Simulation summary

With r2SCAN on r2SCAN+rVV10 geometries, we obtain for a surface Co atom (bonded to 9 Co, and to 2 C of the adsorbate; 0.1 Å above the adsorbate-free surface's top heavy atom) beside the adsorbed product of the step aniline → NHPh* + H* (aniline dissociates at a bond to H) on bare (0001)-oriented cobalt surface (coverage 1.19 × 10¹⁴ cm⁻²) (remark: the product may have lower forms) a Bader charge of Co (ground state) of 0.13 e, a Bader charge of Co (with the core hole, counting its charge) of 0.01 e, a local spin moment of Co (ground state) of 1.62 μB and a local spin moment of Co (with the core hole) of 0.35 μB.